cubic manganese nickel nitride (Mn3NiN) [No. 221] was studied in GGA-PBEsol (remark: doubtful), where its density of states within about 0.2 eV of the Fermi level equals 1.018 states/eV per atom.